Calculated properties

When the H-vacancy pair (H_{i}–V_{O}) in ordered Hf0.5Zr0.5O2 (Pc, monoclinic) (on the O site with 1 Hf + 2 Zr neighbours at a mean 2.11 Å, net spin 1 μB at charge -2 and 0 μB at charge -3) is calculated with DD-r2SCAN (remark: such values missed their lab check), the vertical photoionization energy (electron release from charge -3) is 1.52 eV.
We ran DD-r2SCAN on the Zr-La pair (Zr_{Hf}–La_{Hf}) in monoclinic hafnium(IV) oxide (net spin 1 μB at charge 0 and 0 μB at charge -1) (remark: the host also self-traps holes; such values missed their lab check) and found that its vertical photoionization energy (hole release from charge 0) is 2.83 eV.